| compound | space group | case | observed | theory | electron affinity χ [eV] |
|---|---|---|---|---|---|
| trigonal Na2GeTeO6 | P-31c | (11-24) slab, NaO termination above GeTeO4, from the bulk band edges | - | r2SCAN meta-GGA | 2.8 |
| Na2BaMg(PO4)2 | P-3 | (0001) surface, ending in half a plane of Ba over O, from the bulk band edges | - | HSE06 hybrid DFT | -0.8 |
| tetragonal Ag2HgGeS4 | I-42m | (101) slab, a half layer of Hg termination above S, from the bulk band edges | - | HSE06 hybrid DFT | 4.8 |
| tetragonal Sr3SiO5 (tristrontium silicate) | I4/mcm | (100) slab, Sr termination above 2 O, from the bulk band edges | - | HSE06 hybrid DFT | -1.1 |
| SrMnSeO6 | P312 | (11-20) surface, ending in O over O and O, from the bulk band edges | - | r2SCAN+U | 4.6 |
| triclinic K2In2B2P4O16(OH)2 | P-1 | (001) slab, O termination above K, from the bulk band edges | - | r2SCAN meta-GGA | 2.3 |
| monoclinic CaNb2O6 (calcium metaniobate) | C2/m | (10-1) slab, O termination above O and NbO, from the bulk band edges | - | r2SCAN meta-GGA | 3.4 |
| monoclinic Sr3WO6 (tristrontium tungstate) | P21/c | (10-1) slab, O termination above O, O and Sr, from the bulk band edges | - | r2SCAN meta-GGA | 2.4 |
| Gd2O3 | Ia-3 | (110) surface, ending in Gd4O6 over GdO2, from the bulk band edges | Gd2O3 (Ia-3): electron affinity 2.5 eV | HSE06 hybrid DFT | 0.4 |
| rhombohedral CsGdS2 | R-3m | (0001) slab, a half layer of Cs termination above S, from the bulk band edges | - | r2SCAN+rVV10 | -0.5 |
| monoclinic Ba3B6O11F2 | P21 | (10-1) slab, O termination above Ba, O and B, from the bulk band edges | - | r2SCAN meta-GGA | -0.3 |
| tetragonal Zn3BeS4 | I-42m | (110) slab, ZnBeS2 termination above S, from the bulk band edges | - | HSE06 hybrid DFT | 2.9 |
| cubic CdZn3Te4 | P-43m | (210) slab, a half layer of Zn termination above Te, from the bulk band edges | - | r2SCAN+rVV10 | 3.9 |
| orthorhombic CdZn4Se4S | Imm2 | (010) slab, Se termination above Zn and Zn, from the bulk band edges | - | r2SCAN meta-GGA | 4.3 |
| monoclinic Cu2SiTe3 | Cc | (021) slab, a half layer of Te termination above Cu, Te and Cu, from the bulk band edges | - | r2SCAN+rVV10 | 4.4 |
| trigonal In2HfF6 | P-3m1 | (0001) slab, In termination above 3 F, from the bulk band edges | - | r2SCAN+rVV10 | 3.2 |
| LiGaBr4 | P21/c | (13-3) surface, ending in 0.5 Br (out of LiGaBr4) over half a plane of LiGaBr4, LiGaBr3.5 (out of LiGaBr4) and LiGaBr4, from the bulk band edges | - | HSE06 hybrid DFT | 3.2 |
| triclinic C4H14MnN8O6 | P-1 | (121) slab, O termination above H, from the bulk band edges | - | r2SCAN+rVV10 | 4.8 |
| monoclinic Ag2P2O7 | C2/m | (001) slab, a half layer of Ag termination above 2 O, from the bulk band edges | - | HSE06 hybrid DFT | 6.1 |
| tetragonal BaSr2AlO4F | I4/mcm | (100) slab, Sr termination above 2 O, from the bulk band edges | - | HSE06 hybrid DFT | -1.2 |
| monoclinic Ba2LaNbO6 | C2/m | (11-1) slab, O termination above LaNbO2, from the bulk band edges | - | r2SCAN meta-GGA | 1.7 |
| triclinic La4Cu6MnS10 | P-1 | (01-1) slab, Cu termination above S, from the bulk band edges | - | HSE06 hybrid DFT | 2.8 |
| monoclinic C4H12N2O10P2V2 | P21/c | (011) slab, O termination above H, from the bulk band edges | - | HSE06 hybrid DFT | 2.9 |
| rhombohedral V2Fe3Ge2 | R3m | (01-12) slab, a half layer of Fe termination above 2 Ge, from the bulk band edges | - | HSE06 hybrid DFT | 3.9 |